DFT results

Task: estimate the MACE-MPA-0 (machine-learned potential) result for orthorhombic Cs4Ge2Cl4IBr3 (Amm2).
Answer: E_f -1.5 eV/atom

Task: estimate the GGA-PBEsol result for tetragonal Zn2Cd2S2TeSe (P4/mmm).
Answer: E_f -0.3 eV/atom

Q: What does HSE give for tetragonal KCdCl2Br (P4/mmm)?
A: The E_f is -1.5 eV/atom.

Q: What does vdW-DF-cx give for orthorhombic LaSc2O4 (Cmcm) (remark: doubtful: it includes the strain energy of another functional's geometry)?
A: The E_f is -3.6 eV/atom.